Simulation summary

amorphous InGaZnO4, In atom (bonded to 5 O and 1 H; to 5 O without the defect; 2.03 Å from the defect) at an O vacancy holding one H (charge +1; as H on metal; the missing O was bonded to 3 In; nearest metals In at 2.0 Å, In at 2.1 Å, In at 2.3 Å, Zn at 3.1 Å and In at 3.1 Å)
functional: r2SCAN
remark: not checked against measurements; a learned potential made the glass; without the cell's charged background, about 0.2 eV higher per unit of positive charge; with the core hole its sign may differ
In 1s BE shift (initial state only) vs. mean In BE of the defect-free film: 0.15 eV
initial-state contribution to the In 1s binding energy shift, referenced to the same atom with no defect present: -0.10 eV